Calculated properties

We ran DFT (r2SCAN) on a-HfO₂/a-In₃GaZn₂O₈ interface with a nearby oxygen vacancy (0.7 Å into the amorphous In3GaZn2O8 from interface 2, at a site bonded to 1 Hf + 3 In) (remark: one site in one model; shallow levels aren't counted; a lower structure may be missing) and found that its Fermi-level-independent charge state in the band gap of amorphous In₃GaZn₂O₈ is 2 e. We ran hybrid DFT (HSE06) on near-interfacial V_O defect with one F atom added, a-Al₂O₃ on a-In₃GaZn₂O₈ (1.3 Å into the amorphous In3GaZn2O8 from interface 1) (remark: one site in one model; shallow levels aren't counted) and found that its Fermi-level-independent charge state in the band gap of amorphous In₃GaZn₂O₈ is 1 e.